Calculated properties

Crystal, System, Theory, Remark, Result
amorphous Si3N4 with 4.3 NH2 and 4.3 NH per nm², "reaction C11H19O2* + H2 → Hthd + H* at a full inhibitor layer of 2,2,6,6-tetramethyl-3,5-heptanedione (enol) (bound by Hthd + NH2* → C11H19O2* + NH3; 1.7 per nm²), 1.16 nm² cell, gas at 10 Pa", transition-state theory on ωB97M-V//r²SCAN+rVV10, r2SCAN+rVV10 missed its lab check on layers' densities and losses; crowded by its periodic images; its edge-sharing tetrahedra may be unusually reactive; one patch of a glass that a learned potential made; the slab has a lower form, "lg(r_net / s⁻¹) per site, competing pathways excluded, T = 150 °C -23.7; lg(r_net / s⁻¹) per site, competing pathways excluded, T = 250 °C -18.8; lg(r_net / s⁻¹) per site, competing pathways excluded, T = 350 °C -15.5; lg(r_net / s⁻¹) per site, competing pathways excluded, T = 450 °C -13.1"
amorphous Al2O3 with 7.2 OH per nm², "reaction [C4H9O3P]H* + HfCl4 → [C4H9O3P]HfCl3* + HCl at a full inhibitor layer of butylphosphonic acid (bound by BuPO3H2 + OH* → PC4H10O3* + H2O; 5.4 per nm²), less one molecule per cell,, 1.11 nm² cell, gas at 10 Pa", transition-state theory on HSE06-D3(BJ)//r²SCAN+rVV10, not checked against measurements; a chelated product may be lower; one patch of a glass that a learned potential made; the reference layer relaxed to a lower form; the slab has a lower form; with estimated vibrations, "lg(r_net / s⁻¹) per site, competing pathways excluded, T = 150 °C 1.4; lg(r_net / s⁻¹) per site, competing pathways excluded, T = 250 °C 1.0; lg(r_net / s⁻¹) per site, competing pathways excluded, T = 350 °C 0.8"
clean W(110) surface, "reaction Mo(CO)6 → Mo(CO)5* + CO* at a full inhibitor layer of thiophene (bound by thiophene → C4H4S*; 2.7 per nm²), less one molecule per cell,, 1.48 nm² cell, gas at 10 Pa", transition-state theory on rev-vdW-DF2//r²SCAN+rVV10, not checked against measurements; an upper limit; other bonds change too; with estimated vibrations, "lg(r_net / s⁻¹) per site, competing pathways excluded, T = 150 °C 4.2; lg(r_net / s⁻¹) per site, competing pathways excluded, T = 250 °C 4.2; lg(r_net / s⁻¹) per site, competing pathways excluded, T = 350 °C 4.1"
amorphous HfO2 with 6.7 OH per nm², "reaction [C2H5O]* + HfCp(NMe2)3 → NMe2* + [C2H5O]Hf(C5H5)(NMe2)2 (HfCp(NMe2)3 = (cyclopentadienyl)tris(dimethylamido)hafnium) at a full inhibitor layer of ethanol (bound by EtOH + OH* → C2H5O* + H2O; 5.9 per nm²), 1.19 nm² cell, gas at 10 Pa", transition-state theory on ωB97M-V//r²SCAN+rVV10, "not checked against measurements; a higher saddle may lie on the way; from a constrained structure, not a true saddle; in the adsorbed product the ligand only bridges to the surface; one patch of a glass that a learned potential made; the constraint may raise the top; with estimated vibrations", "lg(r_net / s⁻¹) per site, competing pathways excluded, T = 150 °C -34.5; lg(r_net / s⁻¹) per site, competing pathways excluded, T = 250 °C -29.3; lg(r_net / s⁻¹) per site, competing pathways excluded, T = 350 °C -25.7"
clean Mo(110) surface, "reaction [CH2O]* + HfCl4 → Cl* + [CH2O]HfCl3* at a full inhibitor layer of trimethoxy(propyl)silane (bound by Si(nPr)(OMe)3 → SiC5H13O2* + CH2O* + ½ H2; 2.0 per nm²), 1.54 nm² cell, gas at 10 Pa", transition-state theory on r²SCAN+rVV10, "not checked against measurements; the product can fall back, so it assumes a further step that takes 1 s; with estimated vibrations", "lg(r_net / s⁻¹) per site, competing pathways excluded, T = 150 °C -5.2; lg(r_net / s⁻¹) per site, competing pathways excluded, T = 250 °C -5.7; lg(r_net / s⁻¹) per site, competing pathways excluded, T = 350 °C -6.9"
clean Ru(0001) surface, "reaction Hf(NO3)4 → HfN4O12* (with its ring open) at a full inhibitor layer of bis(dimethylamino)dimethylsilane (bound by SiMe2(NMe2)2 → SiC6H17N2* + ½ H2; 1.9 per nm²), less one molecule per cell,, 1.57 nm² cell, gas at 10 Pa", transition-state theory on r²SCAN+rVV10, not checked against measurements; an upper limit; other bonds change too; with estimated vibrations, "lg(r_net / s⁻¹) per site, competing pathways excluded, T = 150 °C 4.1; lg(r_net / s⁻¹) per site, competing pathways excluded, T = 250 °C 4.0; lg(r_net / s⁻¹) per site, competing pathways excluded, T = 350 °C 4.0"
clean TiN(100) surface, "reaction RuO4 → RuO2* + O* + O* (in which further bonds part too), 1.16 nm² cell, gas at 10 Pa", transition-state theory on r²SCAN+rVV10, "this method missed its lab check on sticking probabilities; a higher saddle may lie on the way; a structure isn't fully relaxed; other bonds change too; the adsorbed molecule has a nearly broken bond; the product can fall back, so it assumes a further step that takes 1 s", "lg(r_net / s⁻¹) per site, competing pathways excluded, T = 150 °C -10.1; lg(r_net / s⁻¹) per site, competing pathways excluded, T = 250 °C -8.1; lg(r_net / s⁻¹) per site, competing pathways excluded, T = 350 °C -6.7; lg(r_net / s⁻¹) per site, competing pathways excluded, T = 450 °C -5.7"
amorphous WO₃ with 4.1 OH/nm² (model of the native oxide on W), "reaction O-H* + MoO2Cl2 → O-MoO2Cl* + HCl at a full inhibitor layer of acetic acid (bound by AcOH + OH* → C2H3O2* + H2O; 3.4 per nm²), less one molecule per cell,, 1.46 nm² cell, gas at 10 Pa", transition-state theory on optB88-vdW//r²SCAN+rVV10, not checked against measurements; a structure isn't fully relaxed; one patch of a glass that a learned potential made; with estimated vibrations, "lg(r_net / s⁻¹) per site, competing pathways excluded, T = 250 °C -0.7; lg(r_net / s⁻¹) per site, competing pathways excluded, T = 400 °C -0.6; lg(r_net / s⁻¹) per site, competing pathways excluded, T = 550 °C -0.5"
amorphous SiO2 with 4.1 OH per nm², "reaction O-H* + MoCp2H2 → O-MoH2(C5H5)* + CpH (MoCp2H2 = bis(cyclopentadienyl)dihydridomolybdenum), 1.45 nm² cell, gas at 10 Pa", transition-state theory on rev-vdW-DF2//r²SCAN+rVV10, "this method missed its lab check on sticking probabilities; one patch of a glass that a learned potential made; the adsorbed and transition states count from slightly different forms of the surface; the product can fall back, so it assumes a further step that takes 1 s; the reference surface relaxed to a lower form; the slab has a lower form; with estimated vibrations", "lg(r_net / s⁻¹) per site, competing pathways excluded, T = 150 °C -7.3; lg(r_net / s⁻¹) per site, competing pathways excluded, T = 250 °C -7.9; lg(r_net / s⁻¹) per site, competing pathways excluded, T = 350 °C -6.3; lg(r_net / s⁻¹) per site, competing pathways excluded, T = 450 °C -5.0"
hydroxylated monoclinic ZrO₂ (1̄11) surface with a bridging OH density of 4.5 nm⁻², "reaction O-H* + HfCl4 → O-HfCl3* + HCl at a full inhibitor layer of butylphosphonic acid (bound by BuPO3H2 + OH* → PC4H10O3* + H2O; 4.5 per nm²), less one molecule per cell,, 1.33 nm² cell, gas at 10 Pa", transition-state theory on rev-vdW-DF2//r²SCAN+rVV10, "not checked against measurements; from a constrained structure, not a true saddle; other bonds change too; the reference layer relaxed to a lower form; the separated products may be too high; the true top may be higher; with estimated vibrations", "lg(r_net / s⁻¹) per site, competing pathways excluded, T = 150 °C -7.2; lg(r_net / s⁻¹) per site, competing pathways excluded, T = 250 °C -5.9; lg(r_net / s⁻¹) per site, competing pathways excluded, T = 350 °C -5.0"
clean Cu(111) surface, "reaction [C2H2O2]H* + RuO4 → [C2H2O2]ORuO2(OH)* at a full inhibitor layer of acetic acid (bound by AcOH → C2H3O2* + ½ H2; 6.7 per nm²), 1.48 nm² cell, gas at 10 Pa", transition-state theory on r²SCAN+rVV10, "not checked against measurements; from a constrained structure, not a true saddle; the adsorbed precursor is ionized, so this holds only at about one per cell; the product can fall back, so it assumes a further step that takes 1 s; with estimated vibrations", "lg(r_net / s⁻¹) per site, competing pathways excluded, T = 150 °C -0.3; lg(r_net / s⁻¹) per site, competing pathways excluded, T = 250 °C -2.8; lg(r_net / s⁻¹) per site, competing pathways excluded, T = 350 °C -4.4"
Cu₂O(100) with 5.6 bridging OH/nm² (model of native copper oxide), "reaction AlMe3 → AlMe2* + Me* (AlMe3 = trimethylaluminium), 1.43 nm² cell, gas at 10 Pa", transition-state theory on r²SCAN+rVV10, "this method missed its lab check on sticking probabilities; the product can fall back, so it assumes a further step that takes 1 s; the saddle covers only part of the step; with estimated vibrations", "lg(r_net / s⁻¹) per site, competing pathways excluded, T = 150 °C -4.3; lg(r_net / s⁻¹) per site, competing pathways excluded, T = 250 °C -4.2; lg(r_net / s⁻¹) per site, competing pathways excluded, T = 350 °C -5.7; lg(r_net / s⁻¹) per site, competing pathways excluded, T = 450 °C -6.8"